DFT results

Formula  Symmetry  System  Functional  Work function Φ [eV]
MgAg3  I4/mmm  (100) surface, 10.2 Å film  revPBE+D3(BJ)  3.8